r2SCAN on HSE06 geometries run on hexagonal lanthanum(III) oxide, substitutional Y on the La site, charge -1, spin 1/2, about Cs symmetry, nucleus: La with 7 O at 2.30 to 2.76 Å, 6.74 Å from the atom with the most spin (remark: hardly checked against measurements for such a metal; the defect's images may have set the spin's place; the orbital term is left out, and may be large; the isotropic part lacks core polarization) finished: isotropic ¹³⁹La hyperfine coupling a = 15.7 MHz, axial ¹³⁹La hyperfine coupling b (A∥ = a + 2b) = 0.19 MHz